[PET-OMAD-S (machine-learned potential)] Sc₄RhGa₃ [P4/mmm]: c44 = 66.69 GPa, Poisson's ratio from the Hill-averaged bulk and shear moduli = 0.325
[PET-OMat-S (machine-learned potential)] RhPd₈ [I4/mmm]: c44 = 73.08 GPa, Poisson's ratio from the Hill-averaged bulk and shear moduli = 0.360, longitudinal wave speed c_L in a polycrystal = 4.386 km s⁻¹, polycrystalline shear wave velocity = 2.049 km s⁻¹, θ_D from elastic constants = 277.4 K
[PET-OMat-S (machine-learned potential)] Ru₂Rh₂Co₃ [R3m]: c44 = 101.6 GPa, Poisson's ratio from the Hill-averaged bulk and shear moduli = 0.245, longitudinal wave speed c_L in a polycrystal = 5.779 km s⁻¹, polycrystalline shear wave velocity = 3.357 km s⁻¹, θ_D from elastic constants = 473.4 K
[MACE-MPA-0 (machine-learned potential)] KSrBi [P6₃/mmc]: c44 = 15.60 GPa, Poisson's ratio from the Hill-averaged bulk and shear moduli = 0.256, longitudinal wave speed c_L in a polycrystal = 2.730 km s⁻¹, polycrystalline shear wave velocity = 1.564 km s⁻¹, θ_D from elastic constants = 154.7 K
[PET-OMat-S (machine-learned potential)] Rh₈In [I4/mmm]: c44 = 121.1 GPa, Poisson's ratio from the Hill-averaged bulk and shear moduli = 0.298, longitudinal wave speed c_L in a polycrystal = 5.422 km s⁻¹, polycrystalline shear wave velocity = 2.906 km s⁻¹, θ_D from elastic constants = 394.1 K
[DFT (PBEsol)] MgIrRhAl [F-43m]: c44 = 111.6 GPa, Poisson's ratio from the Hill-averaged bulk and shear moduli = 0.264, longitudinal wave speed c_L in a polycrystal = 5.628 km s⁻¹, polycrystalline shear wave velocity = 3.187 km s⁻¹, θ_D from elastic constants = 440.1 K
[PET-MAD-S 1.6 (machine-learned potential)] MgSc₂Sn₂ [P4/mbm]: c44 = 46.81 GPa, Poisson's ratio from the Hill-averaged bulk and shear moduli = 0.248, longitudinal wave speed c_L in a polycrystal = 4.935 km s⁻¹, polycrystalline shear wave velocity = 2.855 km s⁻¹, θ_D from elastic constants = 330.0 K
[PET-MAD-S 1.6 (machine-learned potential)] LaYGeSe [R3m]: c44 = 44.40 GPa, Poisson's ratio from the Hill-averaged bulk and shear moduli = 0.243, longitudinal wave speed c_L in a polycrystal = 4.301 km s⁻¹, polycrystalline shear wave velocity = 2.506 km s⁻¹, θ_D from elastic constants = 273.7 K
[EAM (force field)] NiAu₈ [I4/mmm]: c44 = 48.66 GPa, Poisson's ratio from the Hill-averaged bulk and shear moduli = 0.410, longitudinal wave speed c_L in a polycrystal = 3.389 km s⁻¹, polycrystalline shear wave velocity = 1.326 km s⁻¹, θ_D from elastic constants = 176.2 K
[PET-MAD-S 1.6 (machine-learned potential)] Hf3TiBi2P2 [P3m1]: c44 = 97.34 GPa, Poisson's ratio from the Hill-averaged bulk and shear moduli = 0.259
[PET-MAD-S 1.6 (machine-learned potential)] yttrium niobate [I4₁/amd]: c44 = 34.39 GPa, frequency of the highest optical mode at Γ in the computed cell = 890.7 cm-1, Poisson's ratio from the Hill-averaged bulk and shear moduli = 0.345, longitudinal wave speed c_L in a polycrystal = 6.411 km s⁻¹, polycrystalline shear wave velocity = 3.118 km s⁻¹, θ_D from elastic constants = 427.2 K
[EAM (force field)] Fe₂PtNi [I4/mmm]: c44 = 88.77 GPa, Poisson's ratio from the Hill-averaged bulk and shear moduli = 0.380, longitudinal wave speed c_L in a polycrystal = 4.260 km s⁻¹, polycrystalline shear wave velocity = 1.874 km s⁻¹, θ_D from elastic constants = 276.8 K